At the optB88-vdW//r2SCAN+rVV10 level, butanethiol adsorbed on Mo(110) + (2×1)-O(3-fold hollow) at θ = 1/2 (1.12 nm² supercell) (remark: not checked against measurements) shows a molecular adsorption energy, E(surface + molecule) − E(surface) − E(molecule) of -1.40 eV.